Computed values

Compound  Symmetry  Case  Theory  Remark  Mean electron effective mass [m_e]  experimental value
zinc-blende ZnS  F-43m  at 12 GPa  PBEsol+D3  doubtful  0.19  ZnS (cubic, F-43m) at ambient pressure: electron mass = 0.34 m_e
Cd2SSe  P-4m2  +1% uniaxial deformation along [001]  rev-vdW-DF2  -  0.07  -
ZnO  F-43m  -  DFT-LDA  -  0.12  ZnO (wurtzite, P63mc): electron mass = 0.24 m_e
TiSiC2  P-4m2  -  DFT (PBE)  -  0.51  -
AlB2N2P  P3m1  -  BLYP  -  0.43  -
CaCN2  R-3m  -  DFT (r2SCAN)  -  0.59  -
C  Fd-3m  -  GLLB-SC  -  0.39  electron mass = 0.386 m_e (diamond, single crystal, conductivity, time-resolved cyclotron resonance)
LuVSe4  I41/amd  -  DFT (PBE)  doubtful: the gap is so narrow that the bands may be inverted  0.48  -